Calculated properties

Task: estimate the PET-OMat-S (machine-learned potential) result for TaIr₂ in Cmcm, No. 63.
Answer: compression modulus 276 GPa

Task: estimate the MACE-MPA-0 (machine-learned potential) result for Ti₂TaW₂N₅ in P3m1, No. 156.
Answer: compression modulus 358 GPa